According to optB88-vdW, a sheet of Bi2Te3-type In2Te3 (space group R-3m) (2 layers) has a theoretical band gap of 0.00 eV. In the lab, bulk In2Te3 (F-43m) shows a band gap of 1.0 eV (298 K). According to GGA-PBEsol, the (11-20) surface of AgRh2Sr6 (space group P-31m) (3.7 Å film) has a theoretical band gap of 0.00 eV. According to HSE, CdPt2Ca2 (space group Immm) has a theoretical band gap of 0.00 eV. According to HSE, the (100) surface of SnNbY (space group P4/nmm) (8.3 Å film) has a theoretical band gap of 0.00 eV.